First-principles data

According to r²SCAN+rVV10, wz-CaO with 2 Be in place of Ca in 16 formula units (one quasi-random cell, stress-free) (remark: not checked against measurements; the wurtzite cell's phonons weren't tested) has a relative energy with respect to the NaCl-type structure of 181.8 meV per formula unit.